At the CCSD(T)//PBE0-D3(BJ) level, the gas-phase reaction MoOBr3 + SiH4 → Mo(O)HBr2 + SiH3Br (remark: not checked against measurements) shows an enthalpy change of the reaction at 298 K of 14.8 kJ/mol.